{"compound": "aqueous-phase reaction of NH2O⁻ with the hydrogen-terminated Si10 cage that cleaves the SiH2-Si bond at an edge site representing the (100) surface", "system": "3 further explicit waters, etchant at 1 mol/L, associative path", "method": "ωB97M-V/SMD//B3LYP-D4", "remark": "this method missed its lab check; no saddle was found, so a constrained structure stands in for it; in ωB97M-V/SMD it lies below a neighboring minimum, so is no barrier from that side", "Gibbs energy of the third transition state relative to the separated reactants (Si-O forms, 25 °C) [kJ/mol]": 36.6}
{"compound": "bare WC(0001), ending in W", "system": "ordered monolayer of the carboxylic acid C11H5F17O2 (R-COOH → RCOO* + ½ H2, R = 1H,1H,2H,2H-perfluorodecyl), 2.73 molecules per nm², 1 per cell", "method": "rev-vdW-DF2", "remark": "a carboxylate has bent over, and binds through its carbon too", "number of gauche bonds in the tails [per cell]": 0, "mean number of bonds to the surface [per molecule]": 5, "mean bond length from the molecule's O to the surface's W [Å]": 2.01, "mean bond length from the molecule's C to the surface's W [Å]": 2.49}
{"compound": "pristine Ni(111)", "system": "Ti atom (in C6H18N3Ti; bonded to 3 N, and to 2 Ni of the surface) of the adsorbed product of the step Ti(NMe2)4 → Ti(NMe2)3* + NMe2*, coverage 1.20 per nm²", "method": "r2SCAN on r2SCAN+rVV10 geometries", "remark": "the product may have lower forms", "Bader charge of Ti (ground state) [e]": 1.85, "Bader charge of Ti (with the core hole, counting its charge) [e]": 1.48, "local spin moment of Ti (ground state) [μB]": -0.10, "local spin moment of Ti (with the core hole) [μB]": 1.34, "adsorbate's gain of Bader electrons with the core hole (which overstates the charge transfer)": 1.13}
{"compound": "β-Si3N4", "system": "Hf_Si-V_N complex, on the N site with 3 Si neighbours at a mean 1.74 Å, net spin 0 μB at charge -1 and 1 μB at charge -2, in a metastable form at charge -1", "method": "HISS", "remark": "such values missed their lab check", "vertical emission energy if radiative (electron capture at charge -1) [eV]": 0.76, "vertical photoionization energy (electron release from charge -2) [eV]": 2.12, "vertical emission energy if radiative (hole capture at charge -2) [eV]": 4.51, "vertical photoionization energy (hole release from charge -1) [eV]": 5.86}
{"compound": "reaction Ru(EtCp)(dmpd)(g) + 13/3 HCHO(g) → Ru(s) + 7 C2H2(g) + 13/3 CO(g) + 22/3 H2(g)", "system": "dmpd: 2,4-dimethylpentadienyl", "method": "ωB97M(2) with measured sublimation enthalpies", "remark": "the same calculation in ωB97M-V missed its lab check", "reaction enthalpy at 298 K [eV]": 16.17}
{"compound": "quartz (SiO2)", "space_group": "P3221", "system": "S_O-Zr_Si complex, net spin 0 μB at charge 0 and 1 μB at charge -1", "method": "HISS", "remark": "such barriers missed their lab check, and real ones can be far lower", "classical capture barrier from the configuration-coordinate curves (electron capture at charge 0) [eV]": 0.00, "Marcus capture barrier (electron capture at charge 0) [eV]": 0.00}
{"compound": "bond cleavage in SiH3CH3* giving SiH2CH3* + H* on Si-terminated C54-TiSi2(111) after preadsorption of 10.3 Cl atoms nm⁻²", "system": "1.36 nm² cell", "method": "r2SCAN+rVV10//rev-vdW-DF2", "remark": "the same calculation in rev-vdW-DF2 missed its lab check on clean surfaces' barriers; the layer has a lower arrangement that the search missed; the barrier may be too high, as the path starts above the reactants' lowest state; the surface itself rearranges; counts from the reactant's rearranged layer; the top may be too high, as its layer is in a higher form than the reactant's; may include a further rebuilding of the surface", "energy of the transition state relative to the gas-phase reactant [eV]": 1.36}
{"compound": "Al2MgO4 spinel", "space_group": "Fd-3m", "system": "Si_i, in the growth that favours it most, with chemical potentials relative to the elements of 0 eV for Si", "method": "r2SCAN with HSE06 band edges", "remark": "a lower state may be missing; not checked against measurements", "formation energy with Fermi level at valence band top (charge +2) [eV]": -1.08, "formation energy with Fermi level at valence band top (charge +1) [eV]": 4.49, "formation energy with Fermi level at valence band top (charge 0) [eV]": 9.53, "formation energy with Fermi level at valence band top (charge -1) [eV]": 15.66, "formation energy with Fermi level at valence band top (charge -2) [eV]": 21.98}
{"compound": "(10-10)-oriented LaCl3 surface", "system": "reaction La(HCOO)2* + Cl* + HCOOH(g) → La(HCOO)3* + HCl(g) at a top La atom (originally bonded to 8 Cl), 1.96 nm² cell", "method": "r2SCAN+rVV10", "remark": "not checked against measurements", "reaction energy of the ligand's uptake [eV]": -0.04}
{"compound": "hydroxylated monoclinic HfO2(-111), with 2.3 terminal OH and 2.3 bridging OH per nm², after adding 3.1 HF per nm²", "system": "one impact of a neutral 25 eV Ar atom, incident along the normal, on a line that passes 0.31 Å from Hf 2.1 Å below the top and 1.68 Å from O 1.6 Å below the top, slab at 0 K, depths below the host's highest atom, negative above it", "method": "r2SCAN molecular dynamics", "remark": "one trajectory, not a mean", "kinetic energy of the slab (at 1.2 fs) [eV]": 0.00, "kinetic energy of the slab (at 7.1 fs) [eV]": 0.00, "kinetic energy of the slab (at 13 fs) [eV]": 0.00, "kinetic energy of the slab (at 18.9 fs) [eV]": 0.01, "kinetic energy of the slab (at 26.1 fs) [eV]": 0.42, "kinetic energy of the slab (at 30.1 fs) [eV]": 3.07}
{"compound": "amorphous Ga2O3", "system": "interstitial H (charge 0; as a hydroxyl; nearest metals Ga at 2.2 Å, Ga at 2.6 Å, Ga at 2.7 Å, Ga at 2.7 Å and Ga at 2.7 Å)", "method": "DFT-HSE06", "remark": "not checked against measurements; a learned potential made the glass", "energy relative to the mean of the two neighbouring charge states (positive if this form is never stable, counting only the hydride at -1) [eV]": 0.78}
{"compound": "In-Ga-O in the amorphous phase (In:Ga at. ratio 2:1)", "system": "O atom (bonded to 1 In and 2 Ga at 1.86 to 2.17 Å), defect-free, quenched sample 8", "method": "DFT-r2SCAN", "remark": "such values missed their lab check; a learned potential made the glass; the sign means little, as η is near 1", "quadrupole coupling C_Q of ¹⁷O [MHz]": -4.89, "field-gradient asymmetry η": 0.95}
{"compound": "single interstitial Re atom in a-Ta50C25N25", "system": "relaxed from the largest voids, mean over sites", "method": "DFT-r2SCAN", "remark": "a learned potential made the glass", "Bader charge of Re (at rest) [e]": 0.10, "Bader volume of Re (at rest) [Å³]": 15.9, "magnetic moment of Re (at rest) [μB]": 0, "distance from Re to its nearest atom (at rest) [Å]": 2.10}
{"compound": "the transition state for diffusion of F into the Ru/Si-terminated CsCl-type RuSi(110) surface", "system": "1.4 F atoms/nm², between its most stable site up to 2.15 Å deep and that 2.15 to 4.3 Å deep", "method": "rev-vdW-DF2", "height of F above the clean surface's top atoms [Å]": -2.30, "distance from F to the nearest Si [Å]": 1.63, "Bader charge of F [e]": -0.91}
{"compound": "R3m InGaZnO4 with 25% of the Zn atoms replaced by Ti (3.1×10²¹ cm⁻³)", "system": "crystal with Ga and Zn in separate layers, periodic array of neutral dopants, at the undoped r2SCAN lattice, site symmetry m, no spin-orbit coupling", "method": "DFT-r2SCAN", "remark": "not checked against measurements; another form is close in energy, and other methods may prefer it; the valence band edge is ill-defined", "shift on doping of the lowest level into which the valence band edge splits (majority spin) [eV]": -2.058, "spectral weight of the lowest level into which the valence band edge splits (majority spin) [%]": 8, "shift on doping of the second-lowest level into which the valence band edge splits (majority spin) [eV]": -1.013, "spectral weight of the second-lowest level into which the valence band edge splits (majority spin) [%]": 15, "shift on doping of the third-lowest level into which the valence band edge splits (majority spin) [eV]": -0.848, "spectral weight of the third-lowest level into which the valence band edge splits (majority spin) [%]": 10}
{"compound": "one added water molecule, intact or split into two hydroxyls, in amorphous Ga-Zn oxide (Ga:Zn = 2:1)", "system": "Fermi level at the conduction band minimum, against water vapour", "method": "HISS", "remark": "a learned potential made the glass; not checked against measurements, and a related check on crystals missed; without dispersion", "standard deviation over sites beside voids of the formation energy (charge 0, as two hydroxyls) [eV]": 0.36, "standard deviation over sites beside voids of the formation energy (charge 0, as a whole molecule) [eV]": 0.19}
{"compound": "HBr(ad) + O(ad) → OH(ad) + Br(ad) on tetragonal MoSi2(110) with Mo/Si termination", "method": "rev-vdW-DF2", "remark": "not checked against measurements", "reaction energy (each species adsorbed separately) [eV]": -0.86}
{"compound": "AlI3 on Al/Ni-terminated NiAl(110) with 2.4 dmap nm⁻² preadsorbed", "system": "1.64 nm² cell, dmap: 1-dimethylamino-2-propoxide", "method": "rev-vdW-DF2", "remark": "this method missed its lab check on clean surfaces; it may split as it lands; the layer has a lower arrangement that the search missed", "adsorption energy (negative if bound) [eV]": -1.58}
{"compound": "amorphous InGaZnO4", "system": "O atom (bonded to 1 In, 1 Ga and 1 Zn; to 1 In, 1 Ga and 2 Zn without the defect; 3.57 Å from the defect) at an O vacancy holding two H (charge 0; as one H on metal and a hydroxyl; the missing O was bonded to 3 In; nearest metals In at 2.0 Å, In at 2.2 Å, In at 2.3 Å, Zn at 3.0 Å and In at 3.2 Å)", "method": "DFT-r2SCAN", "remark": "not checked against measurements; a learned potential made the glass; includes a lasting rearrangement of the glass; with the core hole its sign may differ", "initial-state O 1s binding-energy shift (relative to its element's mean in the defect-free film) [eV]": 0.10, "initial-state O 1s binding-energy shift (relative to the same atom without the defect) [eV]": -0.80}
{"compound": "diamond cubic Si", "system": "Se_Si-O_i complex, charge +1, spin 1/2, about Cs symmetry, nucleus: Se with 4 Si at 2.43 to 2.59 Å, part of the defect, 2.59 Å from the atom with the most spin", "method": "DFT-HSE06", "remark": "probably depends on the cell's size", "net spin on the atom (in its Voronoi cell) [electrons]": 0.028, "net s spin on the atom (in its PAW sphere) [electrons]": 0.045, "net p spin on the atom (in its PAW sphere) [electrons]": -0.025, "net d spin on the atom (in its PAW sphere) [electrons]": 0.002}
{"compound": "H adatom on Mg(0001)", "method": "transition-state theory on r2SCAN+rVV10", "remark": "this method missed its lab check on barriers", "rate per path of hopping in the easiest direction (25 °C) [s⁻¹]": 3.8e+09, "rate per path of hopping in the easiest direction (100 °C) [s⁻¹]": 2e+10, "rate per path of hopping in the easiest direction (250 °C) [s⁻¹]": 1.3e+11, "rate per path of hopping in the easiest direction (400 °C) [s⁻¹]": 3.8e+11}
{"compound": "a shorted capacitor of polar (Pca21) Hf0.5Zr0.5O2 (001) between W(110) electrodes", "system": "8 cation planes thick, ordered alloy, bcc W strained to fit the film, abrupt single-domain model, polarization counted from cubic fluorite, with Sr in place of all the outermost cations and 1 O removed for each outermost cation at its top interface", "method": "r2SCAN+rVV10", "remark": "not checked against measurements; an energy is sensitive to the k-mesh", "energy difference between the polarities (polarized up minus down) [J/m²]": -0.16}
{"compound": "transition state of the gas-phase oxidative addition Ru(cod)(CO)2 + CH3OH → RuH(CH3O)(cod)(CO)2", "system": "singlet path; cod: 1,5-cyclooctadiene", "method": "ωB97X-D3(BJ)", "magnitude of the imaginary frequency [cm-1]": 1359, "total Hirshfeld charge on the first reactant's atoms [e]": 0.18}
{"compound": "sapphire (Al2O3)", "system": "F_O, net spin 1 μB at charge 0 and 0 μB at charge -1", "method": "r2SCAN + one-dimensional multiphonon theory with HSE06 coupling", "remark": "one charge is never the lowest (negative U); it has rearranged away from the named sites; one vibration describes it poorly; from an extrapolated curve; such values missed their lab check badly, and real capture can be far faster", "direct multiphonon capture cross-section at 300 K (electron capture at charge 0) [cm²]": 5.6e-19}
{"compound": "cubic NiSi2", "space_group": "Fm-3m", "system": "Cr_Ni, rich limits set by the pure elements or spontaneous vacancies, ignoring other compounds", "method": "DFT-r2SCAN", "remark": "not checked against measurements", "solution energy (Ni-rich, Cr from bulk Cr) [eV]": -0.02, "solution energy (Si-rich, Cr from bulk Cr) [eV]": -0.36}
{"compound": "alpha-germanium selenide", "space_group": "Pnma", "system": "substitutional Gd on the Ge site", "method": "DD-RSH-CAM", "distance from the Gd atom to its nearest neighbour, Se (charge +1) [Å]": 2.88, "displacement of the Gd atom from the lattice site (charge +1) [Å]": 0.61}
{"compound": "hydroxylated monoclinic ZrO2 (-111) facet with 4.5 μ-OH groups per nm²", "system": "Cl atom (bonded to Ta; accepting 2 H bonds from O; one of 3 alike) of intact adsorbed TaCl5, coverage 0.75 per nm²", "method": "r2SCAN ΔSCF on r2SCAN+rVV10 geometries", "remark": "not checked against measurements; a bond of the surface opens", "core-level Cl 2p3/2 binding-energy shift (relative to Cl bonded to Ta in gaseous TaCl5, a mean over 5 such atoms) [eV]": -2.29, "initial-state part of the Cl 2p3/2 shift (relative to Cl bonded to Ta in gaseous TaCl5, a mean over 5 such atoms) [eV]": -1.29, "final-state (screening) part of the Cl 2p3/2 shift (relative to Cl bonded to Ta in gaseous TaCl5, a mean over 5 such atoms) [eV]": -1.00}
{"compound": "4-atom Co cluster on bare CoSi2(111), ending in a Si-Co-Si trilayer", "system": "lowest form found, unreacted with the surface", "method": "r2SCAN+rVV10", "remark": "this method missed its lab check; the flat form isn't level; the reference is hcp Co, though this method puts fcc lower", "energy per atom relative to the bulk metal [eV]": -0.11}
{"compound": "solid Ti(C9H15N2)(C5H5)Cl2 (C9H15N2 has SMILES CC(C)c1cc(C(C)C)[n-]n1)", "system": "molecular crystal, space group P21/c, 12 formula units per primitive cell", "method": "PBE0-D4//rev-vdW-DF2", "remark": "the same calculation in rev-vdW-DF2 missed its lab check on differences between like compounds", "static sublimation energy (no vibrations) [kJ/mol]": 113.0, "sublimation enthalpy at 298 K (estimated as the static energy minus 2RT) [kJ/mol]": 108.0, "D4 dispersion part of the static sublimation energy [kJ/mol]": 112.4}
{"compound": "one lead atom on an unsupported 1T-phase TiS2 monolayer with one sulfur vacancy on the upper side", "method": "rev-vdW-DF2 on r2SCAN+rVV10 geometries", "remark": "not checked against measurements; assumes that the spin changes freely", "barrier to pass through the sheet from where it lands (from above) [eV]": 3.59, "barrier to pass through the sheet from where it lands (from below) [eV]": 3.40}
{"compound": "the aqueous cleavage of the Si-Br bond of Si(SiH3)3-Br (a cluster model of silicon after a halogen's etch) by OH⁻", "system": "3 further explicit waters, etchant at 1 mol/L, direct path with no adduct", "method": "DLPNO-CCSD(T)/CBS//B3LYP-D4 plus ωB97M-V/SMD solvation", "remark": "this method missed its lab check; the change with temperature is unreliable; rough, as its top isn't a saddle", "log10 of the Eyring rate per bond in s⁻¹ (80 °C, 1 mol/L of etchant)": 6.2}
{"compound": "HfO2:Er (Pca2₁, 6.25% cation-site substitution, 1.56% of O sites vacant for charge balance)", "system": "(001) film at 0% biaxial strain, one quasi-random Hf30Er2O63 cell, uniform polarization reversal through the tetragonal structure", "method": "DFT-PBEsol", "remark": "not checked against measurements; the tetragonal structure is no minimum here, so the path may pass by others", "switching barrier [meV per formula unit]": 66.0, "energy of the reversed state relative to the start, with the dopants left in place [meV per formula unit]": 14.4, "spontaneous polarization (half the charge switched along c) [μC/cm²]": 49.7}